DFT results

SnGe₃O₈ (space group Pmmm), substitutional N on the O site (N_O) (site 3 of 4), 1 of 32 replaced by r2SCAN+rVV10 → net spin moment of the cell 1 μB, largest spin moment on one atom 0.678 μB
TaTi2O6 (space group P42/mnm) by HISS → largest spin moment on one atom 0.389 μB
AlB₃P₂As₂ (space group P3m1), substitutional Se on the P site (Se_P) (site 1 of 2), 1 of 8 replaced by HSE06 → density of states within about 0.4 eV of the Fermi level 0.109 states/eV per atom
Y₃PtZn₂ (space group P3̄m1), neutral H in an interstitial position (Hᵢ), 36-atom simulation cell by HSEsol → density of states within about 0.4 eV of the Fermi level 0.458 states/eV per atom
InGa₄PN₃Sb (space group Cm) by r²SCAN → density 5.893 g/cm³, mean distance to the nearest neighbour 2.096 Å, lattice constant a 12.10 Å, lattice constant b 3.549 Å, lattice constant c 8.957 Å, β of the conventional cell 120.4 °
L11 PtCu, substitutional Ti on the Pt site (Ti_Pt), 1 of 16 replaced by r2SCAN+SOC → density of states within about 0.4 eV of the Fermi level 0.505 states/eV per atom
TaAu2Cu (space group P4/mmm) by PET-OMat-S (machine-learned potential) → lowest optical phonon at the zone centre (negative if imaginary) 75.98 cm⁻¹
Ga₄PBiSb₂ (space group P4̄2m) by LDA → formation energy -0.09 eV/atom